Computed values

Compound; System; Method; Remark; ¹⁷O quadrupole coupling C_Q (eQV_zz/h) [MHz]; Quadrupole asymmetry parameter η
amorphous InGaZnO4; "O atom (bonded to 2 Ga and 1 Zn; 3.29 Å from the defect) at an O vacancy holding one H (charge -1; as H on metal; the missing O was bonded to 2 Ga and 1 Zn; nearest metals Ga at 1.9 Å, Zn at 2.5 Å, Ga at 2.9 Å, Ga at 3.1 Å and In at 3.6 Å)"; r²SCAN; "such values missed their lab check; a learned potential made the glass; metals trap two of the electrons, and in HSE06 such forms are almost never as stable as charge +1; includes a lasting rearrangement of the glass"; 6.30; 0.40